Simulation summary

crystal & case & theory & remark & share of the conduction band edge on Se [%] & spin splitting of the conduction band edge (minority minus majority) [eV] \\
\hline
AlN (space group P63mc) with 1.39% Se occupancy of the N sites (6.7×10²⁰ Se atoms per cm³) & periodic array of neutral dopants, at the undoped r2SCAN lattice, site symmetry m, no spin-orbit coupling & LAK on r²SCAN geometries & not checked against measurements & 0.4 & -0.133 \\